Calculated properties

Within transition-state theory on rev-vdW-DF2//r2SCAN+rVV10, the reaction O-H* + Ti(NMe2)4 → O-Ti(NMe2)3* + HNMe2 (Ti(NMe2)4 = tetrakis(dimethylamido)titanium) on amorphous SiO₂ with 4.1 OH/nm² (1.45 nm² cell, gas at 10 Pa) (remark: this method missed its lab check on sticking probabilities; a higher saddle may lie on the way; an unconfirmed saddle; one patch of a glass that a learned potential made; the saddle may be that of another motion; the slab has a lower form; with estimated vibrations) is found to have a log10 of the site-normalised net rate (s⁻¹) at 150 °C, parallel reactions not considered of 4.2, a log10 of the site-normalised net rate (s⁻¹) at 250 °C, parallel reactions not considered of 3.8, a log10 of the site-normalised net rate (s⁻¹) at 350 °C, parallel reactions not considered of 2.3 and a log10 of the site-normalised net rate (s⁻¹) at 450 °C, parallel reactions not considered of 1.1.